Calculated properties

At the PBEsol level, ordered Ge0.5Sn0.5VC (space group P3m1) shows an average DOS within approximately ±0.2 eV of the Fermi level of 0.887 states/eV per atom. At the PBE level, Ge3N4 (space group P31c) shows a mean atomic volume of 12.8 A^3/atom. According to r2SCAN, NaCuS (sodium copper sulfide) (space group P4/nmm) (+1% biaxial strain in the (001) plane) (remark: without LO-TO splitting) has a highest optical phonon frequency at Γ of 267 cm-1. According to SCAN, B2 CoGa has an average DOS within approximately ±0.2 eV of the Fermi level of 0.501 states/eV per atom and an avg. Fermi velocity v_F of 2.581 10⁵ m/s. At the SevenNet-l3i5 (machine-learned potential) level, SiTeO4 (space group Cmmm) (on the lattice of GeTeO4) shows a lowest zone-center optical phonon frequency (negative if imaginary) of -221.7 cm-1. At the PBE level, CsCl-type TiCo (remark: doubtful) shows a spin polarization near the Fermi level of 35.73 %. According to PBE, Pd6GeSi2 (space group P-6) (-1.5% uniaxial strain along [0001]) has a calculated band gap E_g of 0.00 eV. At the MACE-MPA-0 (machine-learned potential) level, a sheet of WSeTe (remark: without LO-TO splitting) shows a highest optical phonon frequency at Γ of 262 cm-1.